Within PBEsol on rescaled r2SCAN geometries (VASP), Tl on Ga's site at the coherent twin boundary on (111) in GaAs [F-43m] (a rotation twin, charge 0, relative to its site in the bulk) (remark: not checked against measurements) is found to have a site energy at 1.2 Å from the fault center toward the anion face (hexagonal stacking) of -0.029 eV and a site energy at 2.0 Å from the fault center toward the cation face (cubic stacking) of -0.001 eV.

Pd_i at the (111) ESF in silicon [Fd3̄m, cubic] (charge 0, relative to its lowest site in the bulk) was studied in HSE06 on r2SCAN geometries (VASP) (remark: not checked against measurements), where its segregation energy at a site with 6 silicon neighbours, 2.1 Å from the fault centre equals -0.047 eV.